Computed values

r2SCAN meta-GGA predicts that Ba₄La₂RuSbO₁₂ (C2/m, monoclinic) (at T = 300 K) has a frequency below which phonons contribute 50% of κL of 67 cm^-1 and a frequency below which phonons contribute 90% of κL of 244 cm^-1.